Simulation summary

* trigonal Cd2TeSe (P3m1): r2SCAN+rVV10 rms displacement at 298 K (Cd, c) 0.162 Å, rms displacement at 298 K (Cd, perpendicular to c) 0.158 Å, rms displacement at 298 K (Te, c) 0.138 Å, rms displacement at 298 K (Te, perpendicular to c) 0.149 Å, rms displacement at 298 K (Se, c) 0.142 Å, rms displacement at 298 K (Se, perpendicular to c) 0.130 Å
* Sr2AlWO6 (I4/mmm): r2SCAN+U rms displacement at 298 K (Sr, c) 0.080 Å, rms displacement at 298 K (Sr, perpendicular to c) 0.076 Å, rms displacement at 298 K (Al, c) 0.057 Å, rms displacement at 298 K (Al, perpendicular to c) 0.059 Å, rms displacement at 298 K (W, c) 0.049 Å, rms displacement at 298 K (W, perpendicular to c) 0.049 Å
* triclinic CaVF6 (P-1): r2SCAN+U rms displacement at 298 K (F, a) 0.172 Å, rms displacement at 298 K (F, b) 0.171 Å, rms displacement at 298 K (F, c) 0.170 Å
* triclinic BaAg2SiSe3S (P1): r2SCAN+rVV10 rms displacement at 298 K (Ag, a) 0.177 Å, rms displacement at 298 K (Ag, b) 0.175 Å, rms displacement at 298 K (Ag, c) 0.181 Å, rms displacement at 298 K (Ba, a) 0.115 Å, rms displacement at 298 K (Ba, b) 0.121 Å, rms displacement at 298 K (Ba, c) 0.113 Å
* trigonal AgCuF6 (P312): DFT (r2SCAN) rms displacement at 298 K (Ag, c) 0.068 Å, rms displacement at 298 K (Ag, perpendicular to c) 0.075 Å, rms displacement at 298 K (Cu, c) 0.071 Å, rms displacement at 298 K (Cu, perpendicular to c) 0.076 Å, rms displacement at 298 K (F, c) 0.108 Å, rms displacement at 298 K (F, perpendicular to c) 0.104 Å
* monoclinic Ag2ZnSnTe3S (Cm): r2SCAN+rVV10 rms displacement at 298 K (S, a) 0.118 Å, rms displacement at 298 K (S, b) 0.145 Å, rms displacement at 298 K (S, c) 0.122 Å
* triclinic SrMo3(BO3)4 (P1): r2SCAN+U rms displacement at 298 K (Sr, a) 0.087 Å, rms displacement at 298 K (Sr, b) 0.086 Å, rms displacement at 298 K (Sr, c) 0.089 Å, rms displacement at 298 K (Mo, a) 0.060 Å, rms displacement at 298 K (Mo, b) 0.060 Å, rms displacement at 298 K (Mo, c) 0.060 Å
* tetragonal YBiV2O8 (I-4m2): DFT (r2SCAN) rms displacement at 298 K (O, c) 0.090 Å, rms displacement at 298 K (O, perpendicular to c) 0.108 Å
* tetragonal EuIrSi3 (I4mm): DFT (r2SCAN) rms displacement at 298 K (Eu, c) 0.073 Å, rms displacement at 298 K (Eu, perpendicular to c) 0.074 Å, rms displacement at 298 K (Ir, c) 0.057 Å, rms displacement at 298 K (Ir, perpendicular to c) 0.059 Å, rms displacement at 298 K (Si, c) 0.072 Å, rms displacement at 298 K (Si, perpendicular to c) 0.087 Å
* Li2MnSnS4 (Pc): DFT (r2SCAN) rms displacement at 298 K (Sn, a) 0.105 Å, rms displacement at 298 K (Sn, b) 0.105 Å, rms displacement at 298 K (Sn, c) 0.108 Å, rms displacement at 298 K (S, a) 0.117 Å, rms displacement at 298 K (S, b) 0.119 Å, rms displacement at 298 K (S, c) 0.118 Å
* Cu2HgSiTeS3 (Cm): DFT (r2SCAN) rms displacement at 298 K (S, b) 0.102 Å
* monoclinic vanadium trifluoride oxide (Pc): r2SCAN+rVV10 rms displacement at 298 K (V, a) 0.102 Å, rms displacement at 298 K (V, b) 0.100 Å, rms displacement at 298 K (V, c) 0.090 Å, rms displacement at 298 K (O, a) 0.137 Å, rms displacement at 298 K (O, b) 0.122 Å, rms displacement at 298 K (O, c) 0.106 Å
* Tl2MoO4 (C2): DFT (r2SCAN) rms displacement at 298 K (O, a) 0.221 Å, rms displacement at 298 K (O, b) 0.206 Å, rms displacement at 298 K (O, c) 0.202 Å
* trigonal InCrVF6 (P312): r2SCAN+U rms displacement at 298 K (F, c) 0.165 Å, rms displacement at 298 K (F, perpendicular to c) 0.138 Å
* monoclinic Ag2ZnSnTeS3 (Cm): r2SCAN+rVV10 rms displacement at 298 K (Ag, a) 0.186 Å, rms displacement at 298 K (Ag, b) 0.202 Å, rms displacement at 298 K (Ag, c) 0.161 Å, rms displacement at 298 K (Zn, a) 0.132 Å, rms displacement at 298 K (Zn, b) 0.127 Å, rms displacement at 298 K (Zn, c) 0.137 Å
* monoclinic NiV(PO4)2 (P21/m): r2SCAN+U rms displacement at 298 K (P, a) 0.066 Å, rms displacement at 298 K (P, b) 0.066 Å, rms displacement at 298 K (P, c) 0.061 Å, rms displacement at 298 K (O, a) 0.079 Å, rms displacement at 298 K (O, b) 0.084 Å, rms displacement at 298 K (O, c) 0.079 Å
* trigonal SrScRuO6 (P312): DFT (r2SCAN) rms displacement at 298 K (O, c) 0.118 Å, rms displacement at 298 K (O, perpendicular to c) 0.108 Å
* orthorhombic Mn(OH)Cl (Pnma): r2SCAN+U+rVV10 rms displacement at 298 K (Mn, a) 0.104 Å, rms displacement at 298 K (Mn, b) 0.101 Å, rms displacement at 298 K (Mn, c) 0.166 Å, rms displacement at 298 K (O, a) 0.121 Å, rms displacement at 298 K (O, b) 0.111 Å, rms displacement at 298 K (O, c) 0.122 Å
* orthorhombic cobalt(III) phosphate (Pna21): r2SCAN+U rms displacement at 298 K (O, a) 0.154 Å, rms displacement at 298 K (O, b) 0.151 Å, rms displacement at 298 K (O, c) 0.145 Å
* Ag2MgGeSe4 (I-4): r2SCAN+rVV10 rms displacement at 298 K (Ag, c) 0.204 Å, rms displacement at 298 K (Ag, perpendicular to c) 0.215 Å, rms displacement at 298 K (Mg, c) 0.140 Å, rms displacement at 298 K (Mg, perpendicular to c) 0.150 Å, rms displacement at 298 K (Ge, c) 0.114 Å, rms displacement at 298 K (Ge, perpendicular to c) 0.115 Å
* orthorhombic CdGeAsP (I212121): DFT (r2SCAN) rms displacement at 298 K (Cd, a) 0.118 Å, rms displacement at 298 K (Cd, b) 0.115 Å, rms displacement at 298 K (Cd, c) 0.124 Å, rms displacement at 298 K (Ge, a) 0.092 Å, rms displacement at 298 K (Ge, b) 0.091 Å, rms displacement at 298 K (Ge, c) 0.088 Å
* monoclinic Cd3O2S (Cc): DFT (r2SCAN) rms displacement at 298 K (S, a) 0.129 Å, rms displacement at 298 K (S, b) 0.123 Å, rms displacement at 298 K (S, c) 0.135 Å
* monoclinic TiC2N6H12F6 (C2/m): r2SCAN+rVV10 rms displacement at 298 K (Ti, a) 0.125 Å, rms displacement at 298 K (Ti, b) 0.130 Å, rms displacement at 298 K (Ti, c) 0.153 Å, rms displacement at 298 K (C, a) 0.146 Å, rms displacement at 298 K (C, b) 0.146 Å, rms displacement at 298 K (C, c) 0.157 Å
* tetragonal mercury cobalt thiocyanate (I-4): DFT (r2SCAN) rms displacement at 298 K (N, c) 0.226 Å, rms displacement at 298 K (N, perpendicular to c) 0.192 Å, rms displacement at 298 K (S, c) 0.216 Å, rms displacement at 298 K (S, perpendicular to c) 0.193 Å
* triclinic KSn(SO4)F (P-1): DFT (r2SCAN) rms displacement at 298 K (K, a) 0.138 Å, rms displacement at 298 K (K, b) 0.143 Å, rms displacement at 298 K (K, c) 0.155 Å, rms displacement at 298 K (Sn, a) 0.132 Å, rms displacement at 298 K (Sn, b) 0.132 Å, rms displacement at 298 K (Sn, c) 0.121 Å
* Eu(CH3ON)2(HCO2)3 (C2): DFT (r2SCAN) rms displacement at 298 K (N, a) 0.227 Å, rms displacement at 298 K (N, b) 0.147 Å, rms displacement at 298 K (N, c) 0.193 Å, rms displacement at 298 K (H, a) 0.314 Å, rms displacement at 298 K (H, b) 0.265 Å, rms displacement at 298 K (H, c) 0.269 Å
* monoclinic Zn2MnO3 (Cc): r2SCAN+U rms displacement at 298 K (Zn, a) 0.092 Å, rms displacement at 298 K (Zn, b) 0.091 Å, rms displacement at 298 K (Zn, c) 0.092 Å, rms displacement at 298 K (Mn, a) 0.096 Å, rms displacement at 298 K (Mn, b) 0.094 Å, rms displacement at 298 K (Mn, c) 0.099 Å
* SrRhTeO6 (P312): DFT (r2SCAN) rms displacement at 298 K (Sr, c) 0.075 Å, rms displacement at 298 K (Sr, perpendicular to c) 0.092 Å, rms displacement at 298 K (Rh, c) 0.075 Å, rms displacement at 298 K (Rh, perpendicular to c) 0.060 Å, rms displacement at 298 K (Te, c) 0.075 Å, rms displacement at 298 K (Te, perpendicular to c) 0.060 Å
* AgBi2RuO6 (R3): DFT (r2SCAN) rms displacement at 298 K (Ag, c) 0.195 Å, rms displacement at 298 K (Ag, perpendicular to c) 0.112 Å, rms displacement at 298 K (Bi, c) 0.110 Å, rms displacement at 298 K (Bi, perpendicular to c) 0.095 Å, rms displacement at 298 K (Ru, c) 0.088 Å, rms displacement at 298 K (Ru, perpendicular to c) 0.079 Å
* orthorhombic Ga3PSe3 (Pmn21): DFT (r2SCAN) rms displacement at 298 K (Se, a) 0.115 Å, rms displacement at 298 K (Se, b) 0.099 Å, rms displacement at 298 K (Se, c) 0.101 Å
* monoclinic SrTiGe2O7 (C2): DFT (r2SCAN) rms displacement at 298 K (Ge, a) 0.064 Å, rms displacement at 298 K (Ge, b) 0.068 Å, rms displacement at 298 K (Ge, c) 0.062 Å, rms displacement at 298 K (O, a) 0.092 Å, rms displacement at 298 K (O, b) 0.087 Å, rms displacement at 298 K (O, c) 0.092 Å
* monoclinic SrPd(SeO3)2 (C2/c): DFT (r2SCAN) rms displacement at 298 K (Sr, a) 0.113 Å, rms displacement at 298 K (Sr, b) 0.107 Å, rms displacement at 298 K (Sr, c) 0.094 Å, rms displacement at 298 K (Pd, a) 0.112 Å, rms displacement at 298 K (Pd, b) 0.081 Å, rms displacement at 298 K (Pd, c) 0.091 Å